Simulation summary

DFT (PBEsol) run on IrNiSi2 (space group Pmm2) finished: lattice parameter a = 2.906 angstrom, unit cell dimension b = 3.470 angstrom, unit-cell parameter c = 4.933 angstrom
DFT (PBE) run on Al2GaIn2Sb5 (space group R3m) finished: lattice parameter a = 4.518 angstrom, unit-cell parameter c = 55.38 angstrom, density ρ = 4.896 g/cm³, nearest-neighbor distance averaged over all atoms = 2.738 angstrom, shortest interatomic distance = 2.694 angstrom
DFT (PBEsol) run on MgO2Zn (space group P3m1), Mn replacing Zn (site 3 of 3), 11.1% Mn doping finished: lattice parameter a = 3.268 angstrom, unit-cell parameter c = 15.43 angstrom, average distance from the dopant site to its 4 nearest neighbors = 2.029 angstrom, atomic volume change ΔΩ/Ω0 = 0.515 %
DFT (PBEsol) run on LaB12Pb (space group P4/mmm) finished: lattice parameter a = 4.160 angstrom, unit-cell parameter c = 8.341 angstrom
DFT (PBEsol) run on Cl3CsMg (space group P63/mmc) finished: lattice parameter a = 7.188 angstrom, unit-cell parameter c = 6.142 angstrom, density ρ = 3.185 g/cm³, nearest-neighbor distance averaged over all atoms = 2.712 angstrom, Cs–neighbour distance averaged over the 12 closest atoms = 3.683 angstrom; vs measured: a = 7.269, c = 6.187 Å (hexagonal, CsNiCl3 type, single crystal, X-ray diffraction), density = 3.09 g/cm³ (hexagonal, CsNiCl3 type, single crystal, X-ray density)
DFT (PBE) run on GeHfO4 (space group Cmmm), Al replacing Ge, 1 out of 4 finished: lattice parameter a = 6.567 angstrom, unit cell dimension b = 6.700 angstrom, unit-cell parameter c = 3.085 angstrom, average distance from the dopant site to its 6 nearest neighbors = 1.975 angstrom, atomic volume change ΔΩ/Ω0 = -0.032 %
DFT (PBE) run on HNa (space group I4/mmm), at a (001) biaxial strain of +1% finished: lattice parameter a = 3.455 angstrom, unit-cell parameter c = 4.789 angstrom
DFT (PBE) run on AgAu3In (space group P3m1) finished: lattice parameter a = 4.599 angstrom, unit-cell parameter c = 5.738 angstrom, density ρ = 12.85 g/cm³, nearest-neighbor distance averaged over all atoms = 2.784 angstrom, shortest interatomic distance = 2.765 angstrom
DFT-LDA run on AlGa2InO6 (space group R3), Zn replacing In, 1 out of 4 finished: lattice parameter a = 5.013 angstrom, unit-cell parameter c = 13.46 angstrom, average distance from the dopant site to its 6 nearest neighbors = 2.104 angstrom, atomic volume change ΔΩ/Ω0 = -1.081 %
PBE+D3(BJ) run on Bi4Sb2Se3Te6 (space group Cm) finished: lattice parameter a = 22.19 angstrom, unit cell dimension b = 4.264 angstrom, unit-cell parameter c = 10.17 angstrom, density ρ = 7.403 g/cm³, nearest-neighbor distance averaged over all atoms = 2.995 angstrom, β (conventional cell) = 103.9 degrees
DFT (PBE) run on HfO8Zr3 (space group P-4m2), Y replacing Zr (site 1 of 2), 8.33% Y doping finished: lattice parameter a = 3.632 angstrom, unit-cell parameter c = 10.54 angstrom, average distance from the dopant site to its 4 nearest neighbors = 2.256 angstrom, atomic volume change ΔΩ/Ω0 = 0.987 %
DFT (PBEsol) run on CIn2Te (space group R3m), Bi replacing Te, 1 out of 7 finished: lattice parameter a = 3.926 angstrom, unit-cell parameter c = 21.90 angstrom, average distance from the dopant site to its 4 nearest neighbors = 2.885 angstrom, atomic volume change ΔΩ/Ω0 = -0.086 %
PBE+D3(BJ) run on S2Se2TaW (space group P3m1), Bi replacing Ta (next to 3 S and 3 Se), 1 out of 6 finished: lattice parameter a = 3.326 angstrom, unit-cell parameter c = 24.83 angstrom, average distance from the dopant site to its 6 nearest neighbors = 2.785 angstrom, atomic volume change ΔΩ/Ω0 = 2.584 %
DFT (PBE) run on Al2As2Ga3P3 (space group Cm), S replacing As (next to 3 Al and 1 Ga), 1 out of 6 finished: lattice parameter a = 13.19 angstrom, unit cell dimension b = 3.935 angstrom, unit-cell parameter c = 9.665 angstrom, average distance from the dopant site to its 4 nearest neighbors = 2.467 angstrom, atomic volume change ΔΩ/Ω0 = -0.581 %
DFT (PBEsol) run on SeSn4Te3 (space group C2/m), Al replacing Sn (next to 2 Se and 4 Te), 12.5% Al doping finished: lattice parameter a = 14.44 angstrom, unit cell dimension b = 4.350 angstrom, unit-cell parameter c = 7.461 angstrom, average distance from the dopant site to its 6 nearest neighbors = 2.875 angstrom, atomic volume change ΔΩ/Ω0 = -3.172 %
DFT (PBEsol) run on In3P2As (space group I-4m2), Sb substituting for As, 1 in 5 finished: lattice parameter a = 4.224 angstrom, unit-cell parameter c = 17.94 angstrom, average distance from the dopant site to its 4 nearest neighbors = 2.755 angstrom, atomic volume change ΔΩ/Ω0 = 1.409 %
DFT (PBE) run on corundum-type In2O3 (space group R-3c), Ge substituting for In, 1 in 12 finished: lattice parameter a = 5.557 angstrom, unit-cell parameter c = 14.71 angstrom, average distance from the dopant site to its 6 nearest neighbors = 2.013 angstrom, atomic volume change ΔΩ/Ω0 = -1.188 %
r2SCAN meta-GGA run on Ta3Nb3C2B4 (space group P-3m1) finished: lattice parameter a = 3.219 angstrom, unit-cell parameter c = 15.80 angstrom
DFT (PBEsol) run on LaSr (space group P-6m2) finished: lattice parameter a = 3.852 angstrom, unit-cell parameter c = 6.434 angstrom, density ρ = 4.549 g/cm³, nearest-neighbor distance averaged over all atoms = 3.852 angstrom, shortest interatomic distance = 3.852 angstrom
DFT (PBEsol) run on NiTi2 (space group Fm-3m), Pt replacing Ni, 1 out of 8 finished: lattice parameter a = 5.805 angstrom, average distance from the dopant site to its 8 nearest neighbors = 2.600 angstrom, atomic volume change ΔΩ/Ω0 = 1.925 %
DFT (PBE) run on B27 SiTi, Nb replacing Ti, 6.25% Nb doping finished: lattice parameter a = 6.532 angstrom, unit cell dimension b = 3.653 angstrom, unit-cell parameter c = 5.014 angstrom, average distance from the dopant site to its 7 nearest neighbors = 2.652 angstrom, atomic volume change ΔΩ/Ω0 = 0.226 %
PBE+D3(BJ) run on Hf2SSe3 (space group Cm) finished: lattice parameter a = 13.61 angstrom, unit cell dimension b = 3.691 angstrom, unit-cell parameter c = 6.380 angstrom, density ρ = 7.346 g/cm³, nearest-neighbor distance averaged over all atoms = 2.603 angstrom, β (conventional cell) = 117.9 degrees
r2SCAN+D3(BJ) run on MoSe3TeW (space group P3m1) finished: lattice parameter a = 3.355 angstrom, unit-cell parameter c = 13.32 angstrom
DFT (PBE) run on BrCl2Li3 (space group P3m1), Se replacing Br (site 1 of 2), 25% Se doping finished: lattice parameter a = 3.953 angstrom, unit-cell parameter c = 19.88 angstrom, average distance from the dopant site to its 4 nearest neighbors = 2.644 angstrom, atomic volume change ΔΩ/Ω0 = -0.773 %